Calculated properties

| formula | symmetry | system | method | remark | O 1s core-electron binding energy shift (ΔCEBE) relative to the pristine lattice [eV] | initial-state term of ΔEB(O 1s) (defective minus perfect crystal) [eV] | screening contribution to the O 1s binding-energy shift with respect to the pristine crystal [eV] |
|---|---|---|---|---|---|---|---|
| α-Al₂O₃ | R3̄c | Y–vacancy complex (Y_{Al}–V_{O}), charge +2, atom: O with 3 Al at 1.78 to 1.94 Å and 1 Y at 2.18 Å, 1.8 Å from the defect | r²SCAN ΔSCF | such values missed their lab check | 0.79 | 0.78 | 0.01 |